| compound | space group | system | theory | remark | result |
|---|---|---|---|---|---|
| Ta5N6 | P63/mcm | F migration by the interstitial mechanism, in the slowest direction, within the (001) plane | r2SCAN+rVV10 + harmonic transition-state theory on rescaled r2SCAN geometries and vibrations | not checked against measurements; the real crystal is probably full of vacancies, unlike this ideal one; one saddle of the network is mostly a move of host atoms, with an assumed prefactor; most of the impurity would be trapped at vacancies, so a measured diffusivity would be lower | log10 of the diffusivity in m²/s (100 °C) -55.2; log10 of the diffusivity in m²/s (400 °C) -33.7; log10 of the diffusivity in m²/s (800 °C) -23.7; activation energy of diffusion (Arrhenius slope at 400 °C) 3.58 eV; log10 of the diffusion prefactor D0 in m²/s (400 °C) -6.8 |
| amorphous ternary oxide containing indium and zinc in a mole ratio of 1 to 1 | - | O atom (bonded to 2 In and 2 Zn; 2.93 Å from the defect) at interstitial H (charge -1; as a hydroxyl; nearest metals Zn at 2.5 Å, Zn at 2.7 Å, In at 2.8 Å, In at 2.8 Å and In at 3.0 Å) | LAK on r2SCAN geometries | such values missed their lab check; a learned potential made the glass; it may ionize in a larger cell; metals trap two of the electrons, and in HSE06 such forms are almost never as stable as charge +1 | quadrupole coupling C_Q of ¹⁷O -3.07 MHz |
| alpha-Al2O3 | R-3c, no. 167 | Rh(i), charge 0, spin 1/2, about C1 symmetry, nucleus: Al with 5 O at 1.78 to 2.20 Å and 1 Rh at 2.16 Å, 2.16 Å from the atom with the most spin | DD-PBE0 on HSE06 geometries | the isotropic part lacks core polarization | isotropic ²⁷Al hyperfine coupling a -75.0 MHz; axial ²⁷Al hyperfine coupling b (A∥ = a + 2b) -1.43 MHz |
| amorphous SiO2 with 4.1 OH per nm² | - | band of the bend of OH bonded to Si (the higher in wavenumber of 2 such; one mode per cell) at the reacting site after the step O-H* + SiMe3(OEt) → O-SiMe2(OEt)* + CH4, 1.5 nm² cell | DFT-PBEsol | not checked against measurements; one small patch, and a learned potential made the glass; the product may have lower forms | infrared intensity (per cell, field normal to the surface) 10 km/mol |
| [TiCl3(OH)(H2O)2]/[TiCl3(OH)(H2O)2]⁻ redox pair in water | - | - | PBE0-D3(BJ)/SMD//B3LYP-D4 with 12 explicit outer waters | the method's mean absolute error on like measurements is 0.19 V | standard reduction potential vs SHE 0.08 V |
| I-covered InP(110) at a coverage of 10.9 I atoms/nm², starting from the clean surface | - | 1.47 nm² cell | r2SCAN+rVV10 | a rebuilt layer, which a real surface needn't reach; this method missed its lab check on level shifts | shift of the vacuum level from the unmodified surface (against the potential deep in the slab) 1.23 eV |
| reaction Ni(tmeda)Cl2* → Ni(CH3N(CH3)CH2CHN(CH3)CH3)Cl2* + H* on Al/Ni-terminated NiAl(110) precovered with 3.0 CH3CH(CH2)CH3 per nm² | - | 1.64 nm² cell, tmeda: tetramethylethylenediamine | harmonic transition-state theory on r2SCAN+rVV10//rev-vdW-DF2 | the same calculation in rev-vdW-DF2 missed its lab check on clean surfaces' barriers; the layer rearranges into a higher form than its reference, and a lower one may exist; may be too fast, as any rise to the separated fragments isn't counted; may be bound too weakly, as this method favours another spin | log10 of the forward rate constant in s⁻¹ (200 °C) -13.2; log10 of the forward rate constant in s⁻¹ (300 °C) -8.7; log10 of the forward rate constant in s⁻¹ (400 °C) -5.6; log10 of the reaction probability per collision from the gas (300 °C, if the layer doesn't block it) -18.4 |
| hydrogen atom adsorbed on Al/Ir-terminated IrAl (110) at a PF3 precoverage of 2.9 per nm² | - | 1.02 nm² cell | rev-vdW-DF2 | - | shortest bond from adsorbate H to surface Ir 1.63 Å |
| tetragonal (P42/nmc) ZrO2:Tb with Tb at a cation-site fraction of 18.8% and compensating V_O at an O-site fraction of 4.69% | - | stress-free, one quasi-random Zr26Tb6O61 cell | r2SCAN+rVV10 | not checked against measurements; the tetragonal cell is distorted, and is tetragonal only on average; nearer to cubic than to tetragonal | mean optical permittivity 4.90 |
| gaseous BMe3(PMe3) | - | name: trimethyl(trimethylphosphine)boron | G0W0@ωB97X-D3(BJ)//ωB97X-D3(BJ) | - | binding energy of occupied level 1 (counted from the highest, with levels of like energy grouped) 9.3 eV; binding energy of occupied level 2 (counted from the highest, with levels of like energy grouped) 9.6 eV; binding energy of occupied level 3 (counted from the highest, with levels of like energy grouped) 12.4 eV; binding energy of occupied level 4 (counted from the highest, with levels of like energy grouped) 12.6 eV; binding energy of occupied level 5 (counted from the highest, with levels of like energy grouped) 13.4 eV; binding energy of occupied level 6 (counted from the highest, with levels of like energy grouped) 14.3 eV |
| the reaction Ti(CH3)(NH2)Cp2* → Ti(CH3)Cp2* + NH2* on N/Ti-terminated TiN(100) | - | - | r2SCAN+rVV10//rev-vdW-DF2 | this method puts whole depositions too far uphill | reaction energy (each species adsorbed separately) -0.11 eV |
| gas-phase ligand-exchange reaction Ti(N(CH3)2)4 + SiH2Cl2 → TiH(N(CH3)2)3 + SiHCl2N(CH3)2 | - | - | ωB97M-V//ωB97X-D3(BJ) | not checked against measurements | transition-state enthalpy at 298 K (relative to the separated reactants, singlet path, step 1 of 2) -5.0 kJ/mol |
| amorphous ternary oxide containing indium and gallium in a mole ratio of 2 to 1 | - | O atom (bonded to 4 In at 2.07 to 2.32 Å), defect-free, quenched sample 4 | HSE06 on r2SCAN geometries | such values missed their lab check; a learned potential made the glass | quadrupole coupling C_Q of ¹⁷O -2.67 MHz |
| amorphous ternary oxide containing indium and gallium in a mole ratio of 1 to 2 | - | In atom (neighbours O at 2.05, 2.11, 2.13, 2.25 and 2.26 Å; nearest metal Ga at 3.01 Å; 5.11 Å from the defect) at an O vacancy with one H 3.7 Å away (charge 0; as H on metal; the missing O was bonded to 3 Ga; the metals nearest to the vacant site are Ga at 1.8 Å, Ga at 1.9 Å, In at 2.7 Å, Ga at 2.9 Å and Ga at 3.8 Å) | DFT (r2SCAN) | a learned potential made the glass; this form is never the stable one in HSE06 | net s spin on the atom (in its PAW sphere) 0.003 electrons; net p spin on the atom (in its PAW sphere) 0.001 electrons; net d spin on the atom (in its PAW sphere) 0.000 electrons |
| non-crystalline In2O3 | - | O atom (bonded to 4 In; 3.65 Å from the defect) at an O vacancy (charge 0; the missing O was bonded to 4 In; nearest metals In at 1.7 Å, In at 2.2 Å, In at 2.3 Å, In at 2.6 Å and In at 3.8 Å) | HSE06 on r2SCAN geometries | such values missed their lab check; a learned potential made the glass; it may ionize in a larger cell; includes a lasting rearrangement of the glass | quadrupole coupling C_Q of ¹⁷O 2.89 MHz |
| the gas-phase dissociation La(OH)(OiPr)2⁺ → La(OiPr)2 + OH⁺ | - | - | ωB97M-V//ωB97X-D3(BJ) | not checked against measurements | dissociation energy at 0 K 10.03 eV |